1. SOCl2 adsorbed on the bare (0001) facet of Co, coverage 1.19 per nm², reacted: split into S (on Co), O (on Co) and 2 × Cl (on Co), 1 S-O and 2 S-Cl bonds opened: r2SCAN+rVV10 minimum Cl-Co distance between adsorbate Cl and surface Co 2.31 Å, minimum S-Co distance between adsorbate S and surface Co 2.18 Å, minimum O-Co distance between adsorbate O and surface Co 1.85 Å